Within r2SCAN meta-GGA, YRhIn intermetallic (P-62m) is found to have a heat of formation of -0.8 eV/atom.

Within DFT (PBEsol), the (100) surface of Na2SrCoO4 (sodium strontium cobalt oxide) (I-4) (14.2 Å slab) is found to have a work function φ of 4.8 eV.

The (110) surface of BaSr2Ca3 intermetallic (P4/mmm) (9.7 Å slab) was studied in r2SCAN meta-GGA (remark: doubtful: the cells may differ in a second way, such as a distortion that only some of them made, so their differences needn't come from the stated change), where its work function φ equals 2.6 eV.

NiAs-type NiPo (10-10) (7.2 Å slab) was studied in v2-sregTM, where its theoretical band gap equals 0.0 eV.

ZnSb2 (P21/c) was studied in r2SCAN+D3(BJ)+SOC (remark: doubtful: it includes the strain energy of another functional's geometry), where its heat of formation equals 0.0 eV/atom.

Within DFT (PBEsol), a neutral Te monovacancy (V_{Te}) in TiPd9Te2 (titanium palladium telluride) (P4/mmm) (relative to the pure elements, supercell of 24 atoms) is found to have an energy of formation of 1.9 eV.

Within r2SCAN meta-GGA, the (101) surface of Zr4AlAs (zirconium aluminum arsenide) (P4/mcc) (4.2 Å slab) is found to have an average DOS within approximately ±0.2 eV of the Fermi level of 1.174 states/eV per atom.

A neutral F interstitial (F_{i}) in SrCu3O4 (strontium copper oxide) (Pm-3n) (relative to the pure elements, supercell of 32 atoms) was studied in SevenNet-0 (machine-learned potential), where its energy of formation equals -0.7 eV.